Computed values

[SevenNet-0 (machine-learned potential)] Ta4Ir (I4/m): incompressibility = 216 GPa
[r²SCAN+rVV10] C₁₄H₈Se₂ (No. 61), at 4 GPa: direction-averaged hole mass mh (harmonic mean) = 0.953 m₀